a 2-atom Pt cluster on graphene, unreacted with the surface
functional: PBEsol
remark: the same calculation in r2SCAN+rVV10 missed its lab check
energy of the heaped or upright form less the flat-lying form: -0.02 eV

InGaZnO4 (P2/m), Hf on In's site next to a vacancy of Ga, with its cations ordered, in its lowest form at each charge
functional: HSEsol
remark: not checked against measurements
algebraically smallest eigenvalue of P<sub>ij</sub>, the elastic dipole tensor, in the -2 charge state with E<sub>F</sub> at the valence-band edge (positive if the crystal expands): -6.1 eV
intermediate principal value of the force dipole tensor (elastic dipole, positive for dilation of the crystal) in the -2 charge state, E<sub>F</sub> at the valence band top: 5.0 eV
highest elastic dipole principal value for the defect with charge -2, Fermi level at the top of the valence band (expansion positive): 11.5 eV

SiCl4 adsorbed on Co(0001), with a full layer of H in fcc hollows, coverage 1.19 per nm², intact
functional: rev-vdW-DF2
remark: not checked against measurements
adsorbate binding energy E<sub>b</sub> (more negative = stronger binding): -0.37 eV

clean, distorted cubic TaN(100) surface, surface Ta atom (bonded to H and 5 N, and to Si of the adsorbate; 0.6 Å below the adsorbate-free surface's top heavy atom; one of 2 alike) beside reacted Si2H6 (split into 2 × SiH3 (on Ta)), coverage 0.65 per nm²
functional: r²SCAN on r²SCAN+rVV10 geometries
remark: the thin slab distorts; the surface is metastable, as it has a lower form; other products may be lower
Bader effective charge of tantalum in the ground state: 1.77 e
final-state partial charge on Ta from Bader analysis, including the charge of the core hole: 1.28 e
initial-state Ta 4f7/2 CLS range over like atoms (max − min): 0.07 eV

isolated system of one neutral scandium atom and one neutral titanium atom, lowest electronic state found, the interaction energy over the bare nuclei's repulsion
functional: scalar-relativistic r²SCAN
remark: not checked against measurements; r2SCAN's free Ti atom has a configuration that isn't the lowest in CCSD(T)
φ(r = 0.8 Å): 0.0214
φ(r = 0.9 Å): 0.0151
φ(r = 1 Å): 0.0107
φ(r = 1.1 Å): 0.00746
φ(r = 1.2 Å): 0.00511
φ(r = 1.3 Å): 0.00336

elemental silicon, interstitial O atom paired with B on a lattice site, charge -1, C1 but nearly Cs symmetry, local vibrational mode: the 5th highest of 5
functional: r2SCAN
isotopic shift Δν in the harmonic approximation (¹⁰B relative to ¹¹B at the B atom of the defect): 23.1 cm⁻¹

cleavage of the BH<sub>2</sub>–PH<sub>3</sub> bond in gas-phase BH<sub>2</sub>(PH<sub>3</sub>)
functional: CCSD(T)//ωB97X-D3(BJ)
remark: not checked against measurements
ΔE<sub>diss</sub>(0 K): 1.46 eV

Ga substituting for one Rh atom at a depth of 4.3 Å in Al/Rh-terminated RhAl(110)
functional: BEEF-vdW on rescaled rev-vdW-DF2 geometries
remark: the same calculation in rev-vdW-DF2 missed its lab check on pure metals
E<sub>subst</sub> for Ga replacing Rh, with μ(Ga) = E(GaH<sub>3</sub>, gas) − (3/2)E(H<sub>2</sub>, gas) and μ(Rh) = E(solid Rh) per atom: 1.70 eV